Computed values

## Nb3Ru2Mo2 [R-3m]
PET-OMAD-S (machine-learned potential) results
modulus of rigidity (Hill average): 75.20 GPa
Hill Young's modulus EH: 203.2 GPa
elastic tensor component C11: 332.8 GPa
elastic tensor component C12: 176.6 GPa
elastic tensor component C13: 178.2 GPa
elastic tensor component C33: 313.6 GPa

## ZnSnSSe [Cm]
r²SCAN results
modulus of rigidity (Hill average): 7.00 GPa
Hill Young's modulus EH: 16.34 GPa
νH: 0.167
isotropic aggregate VP: 2.056 km s⁻¹
speed of sound (shear waves, polycrystal): 1.300 km s⁻¹

## ZnCdAl2Cl8 [P1]
SevenNet-l3i5+D3(BJ) (machine-learned potential) results
modulus of rigidity (Hill average): 5.61 GPa
Hill Young's modulus EH: 13.84 GPa
highest Gamma-point phonon wavenumber of the calculated cell: 510.8 cm^-1
excess enthalpy over a mechanical mixture of P-1 CdAlCl4 and P-1 ZnAlCl4: 0.907 meV per atom
νH: 0.234

## Cd8S3SeTe4 [P3m1]
PET-OMat-S (machine-learned potential) results
modulus of rigidity (Hill average): 13.65 GPa
Hill Young's modulus EH: 36.85 GPa
elastic tensor component C11: 59.62 GPa
elastic tensor component C12: 32.94 GPa
elastic tensor component C13: 28.06 GPa
elastic tensor component C33: 69.65 GPa

## MgNb2S6 [C2/m]
MACE-MPA-0 (machine-learned potential) results
remark: doubtful: it relaxed to a cell whose proportions differ from the given one's by over 8%
modulus of rigidity (Hill average): 9.11 GPa
Hill Young's modulus EH: 23.83 GPa
νH: 0.308
isotropic aggregate VP: 3.388 km s⁻¹
speed of sound (shear waves, polycrystal): 1.786 km s⁻¹
elastic Debye temperature θD: 200.7 K

## Ga4B2N4AsP [Cm]
PET-MAD-S 1.6+D3(BJ) (machine-learned potential) results
modulus of rigidity (Hill average): 111.2 GPa
Hill Young's modulus EH: 275.5 GPa
highest Gamma-point phonon wavenumber of the calculated cell: 832.9 cm^-1
excess enthalpy over a mechanical mixture of Imm2 Ga2BN2P and Imm2 Ga2BN2As: 1.956 meV per atom
νH: 0.239
estimated Vickers hardness (empirical correlation): 16.80 GPa

## W6PtGa [Pm-3]
GGA-PBEsol results
modulus of rigidity (Hill average): 139.8 GPa
Hill Young's modulus EH: 362.9 GPa
elastic tensor component C11: 594.2 GPa
elastic tensor component C12: 153.1 GPa
elastic tensor component C44: 102.1 GPa
νH: 0.298

## TiWAlC [P-3m1]
PET-MAD-S 1.6 (machine-learned potential) results
modulus of rigidity (Hill average): 113.1 GPa
Hill Young's modulus EH: 273.3 GPa
elastic tensor component C11: 281.7 GPa
elastic tensor component C12: 63.42 GPa
elastic tensor component C13: 106.2 GPa
elastic tensor component C33: 297.8 GPa

## rock-salt magnesium oxide
GGA-PBEsol results
modulus of rigidity (Hill average): 127.7 GPa
Hill Young's modulus EH: 303.0 GPa
elastic tensor component C11: 300.5 GPa
elastic tensor component C12: 91.70 GPa
elastic tensor component C44: 146.0 GPa
νH: 0.187
experiment: shear modulus = 130.8 GPa, Young's modulus = 300 GPa (rock-salt), C11 = 289 GPa (single crystal, 293 K), C12 = 93 GPa (periclase, single crystal, 298 K, adiabatic), C44 = 151.4 GPa (NaCl type, single crystal), Poisson's ratio = 0.18 (298 K)

## K2ScInO4 [P2/m]
SevenNet-0 (machine-learned potential) results
modulus of rigidity (Hill average): 46.93 GPa
Hill Young's modulus EH: 119.8 GPa
νH: 0.276
isotropic aggregate VP: 5.937 km s⁻¹
speed of sound (shear waves, polycrystal): 3.301 km s⁻¹
elastic Debye temperature θD: 448.3 K

## BaPtSeO6 [P312]
PET-OMat-S (machine-learned potential) results
modulus of rigidity (Hill average): 41.17 GPa
Hill Young's modulus EH: 108.3 GPa
elastic tensor component C11: 195.9 GPa
elastic tensor component C12: 97.38 GPa
elastic tensor component C13: 52.92 GPa
elastic tensor component C33: 121.9 GPa

## HfPdIn [Cmcm]
MACE-MPA-0 (machine-learned potential) results
modulus of rigidity (Hill average): 38.45 GPa
Hill Young's modulus EH: 103.5 GPa
νH: 0.346
isotropic aggregate VP: 3.760 km s⁻¹
speed of sound (shear waves, polycrystal): 1.825 km s⁻¹
elastic Debye temperature θD: 228.1 K

## Rb2CaMgSb2 [P-4m2]
PET-OMAD-S (machine-learned potential) results
modulus of rigidity (Hill average): 11.54 GPa
Hill Young's modulus EH: 29.06 GPa
elastic tensor component C11: 39.61 GPa
elastic tensor component C12: 9.41 GPa
elastic tensor component C13: 13.13 GPa
elastic tensor component C33: 30.88 GPa

## CsK3Au2Bi2 [Pm]
GGA-PBEsol results
modulus of rigidity (Hill average): 6.49 GPa
Hill Young's modulus EH: 17.10 GPa
highest Gamma-point phonon wavenumber of the calculated cell: 152.6 cm^-1
excess enthalpy over a mechanical mixture of Cmcm Cs2AuBi and Cmcm K2AuBi: 8.432 meV per atom
νH: 0.318
isotropic aggregate VP: 2.005 km s⁻¹

## rock-salt calcium telluride
GGA-PBEsol results
modulus of rigidity (Hill average): 25.63 GPa
Hill Young's modulus EH: 63.55 GPa
elastic tensor component C11: 94.61 GPa
elastic tensor component C12: 13.75 GPa
elastic tensor component C44: 18.73 GPa
highest Gamma-point phonon wavenumber of the calculated cell: 171.4 cm^-1

## Ga5Al2PAs6 [R3m]
PET-OMAD-S+D3(BJ) (machine-learned potential) results
modulus of rigidity (Hill average): 37.83 GPa
Hill Young's modulus EH: 96.70 GPa
elastic tensor component C11: 132.1 GPa
elastic tensor component C12: 47.20 GPa
elastic tensor component C13: 38.46 GPa
elastic tensor component C33: 140.8 GPa

## HfZrC2 [P4/mmm]
PET-OMAD-S (machine-learned potential) results
modulus of rigidity (Hill average): 147.3 GPa
Hill Young's modulus EH: 362.7 GPa
highest Gamma-point phonon wavenumber of the calculated cell: 547.7 cm^-1
excess enthalpy over a mechanical mixture of Fm-3m ZrC and Fm-3m HfC: 4.357 meV per atom
νH: 0.231
isotropic aggregate VP: 6.565 km s⁻¹

## Sr2SnO2Se2 [C2/m]
SevenNet-l3i5 (machine-learned potential) results
modulus of rigidity (Hill average): 18.63 GPa
Hill Young's modulus EH: 48.82 GPa
highest Gamma-point phonon wavenumber of the calculated cell: 528.0 cm^-1
νH: 0.310
isotropic aggregate VP: 3.625 km s⁻¹
speed of sound (shear waves, polycrystal): 1.901 km s⁻¹

## Nb6V4CrFe [C2/m]
PET-OMat-S (machine-learned potential) results
modulus of rigidity (Hill average): 22.06 GPa
Hill Young's modulus EH: 63.53 GPa
highest Gamma-point phonon wavenumber of the calculated cell: 256.9 cm^-1
excess enthalpy over a mechanical mixture of Cmmm Nb3V2Cr and Cmmm Nb3V2Fe: -2.451 meV per atom
νH: 0.440
isotropic aggregate VP: 5.148 km s⁻¹

## NbRhGe [F-43m]
SevenNet-l3i5+D3(BJ) (machine-learned potential) results
modulus of rigidity (Hill average): 33.26 GPa
Hill Young's modulus EH: 94.01 GPa
elastic tensor component C11: 214.4 GPa
elastic tensor component C12: 164.2 GPa
elastic tensor component C44: 40.17 GPa
νH: 0.413

## Cd4Hg2S4TeSe [P1]
Stillinger-Weber (force field) results
modulus of rigidity (Hill average): 29.56 GPa
Hill Young's modulus EH: 75.75 GPa
highest Gamma-point phonon wavenumber of the calculated cell: 362.7 cm^-1
excess enthalpy over a mechanical mixture of Cm Cd2HgS2Te and Cm Cd2HgS2Se: 3.262 meV per atom
νH: 0.281
isotropic aggregate VP: 3.981 km s⁻¹

## ScTaN2O [Pmc21]
PET-OMat-S (machine-learned potential) results
modulus of rigidity (Hill average): 59.69 GPa
Hill Young's modulus EH: 155.9 GPa
νH: 0.306
isotropic aggregate VP: 5.422 km s⁻¹
speed of sound (shear waves, polycrystal): 2.866 km s⁻¹
elastic Debye temperature θD: 412.8 K

## lithium aluminum selenide [P-3m1]
PET-OMAD-S (machine-learned potential) results
modulus of rigidity (Hill average): 32.65 GPa
Hill Young's modulus EH: 81.70 GPa
elastic tensor component C11: 119.0 GPa
elastic tensor component C12: 42.42 GPa
elastic tensor component C13: 19.40 GPa
elastic tensor component C33: 98.35 GPa

## aluminum niobate [P2/c]
PET-MAD-S 1.6 (machine-learned potential) results
modulus of rigidity (Hill average): 90.30 GPa
Hill Young's modulus EH: 237.3 GPa
νH: 0.314
isotropic aggregate VP: 8.103 km s⁻¹
speed of sound (shear waves, polycrystal): 4.220 km s⁻¹
elastic Debye temperature θD: 651.8 K